Q: What does DFT-LDA give for InBiS2Te (space group Imm2, #44) (at 4 GPa) (remark: doubtful)?
A: The hole effective mass (harmonic mean over directions) is 0.610 m₀.

Task: estimate the SevenNet-0 (machine-learned potential) result for FeHI (space group P63/mmc) (remark: not the ground state; doubtful: it relaxed to a cell whose proportions differ from the given one's by over 8%).
Answer: isotropic shear modulus μ (Hill approximation) 30.68 GPa, VRH Young's modulus 71.78 GPa, C11 89.20 GPa, C12 33.48 GPa, C13 -23.40 GPa and C33 175.9 GPa